According to DFT-r2SCAN, Cu3NbSe3Te (R3m) has a volume of 24 Å³/atom.
At the HSE06+BSE level, Tl2MgBr2Cl2 (I4/mmm) shows a refractive index n at 589 nm with electron-hole interaction of 2.314.